Calculated properties

| Compound | Space group | System | Theory | Result | lab value |
|---|---|---|---|---|---|
| rhombohedral ZnNi3O4 | R-3m | +1% isotropic strain within the (0001) plane | vdW-DF | largest on-site spin moment 1.339 μ_B | - |
| TiF3 | - | nanosheet, strained -1% along both in-plane axes | r2SCAN | largest on-site spin moment 0.906 μ_B; energy difference ΔE with respect to the unstrained lattice 2.008 meV atom⁻¹; mean normal membrane stress (tension positive) -0.615 N/m | - |
| hexagonal MnSe | P63/mmc | uniaxial strain ∥ [0001]: +1% | r2SCAN | largest on-site spin moment 4.223 μ_B; energy difference ΔE with respect to the unstrained lattice 0.535 meV atom⁻¹; uniaxial normal stress (compression negative) 1.126 GPa | - |
| cubic MgCdCr4Se8 | F-43m | AFM, alternating (001) planes | PBEsol+U | largest on-site spin moment 3.111 μ_B | - |
| Ruddlesden-Popper Sr3Mn2O7 | - | - | PBEsol | largest on-site spin moment 2.587 μ_B | - |
| tetragonal BaNi4In2Si4 | I-42m | - | PBE | largest on-site spin moment 0.000 μ_B | - |
| tetragonal Y2Ag2Mn3O10 | I4/mmm | - | PBE+U | largest on-site spin moment 3.180 μ_B | - |
| monoclinic NiTi2As2O10 | P21/c | - | PBE+U | largest on-site spin moment 1.800 μ_B | - |
| triclinic K6PbNiO5 | P-1 | - | r2SCAN | largest on-site spin moment 1.510 μ_B | - |
| tetragonal Mn3AgN | P-4m2 | - | HSE03 | largest on-site spin moment 3.353 μ_B | Mn3AgN (Pm-3m): ordered moment = 3.1 μB (for Mn) |
| hexagonal Be3Gd2Zn3Sb3 | P-62m | - | PBE+U | largest on-site spin moment 6.920 μ_B | - |
| cubic InCo7O12 | Im-3 | - | r2SCAN | largest on-site spin moment 1.900 μ_B | - |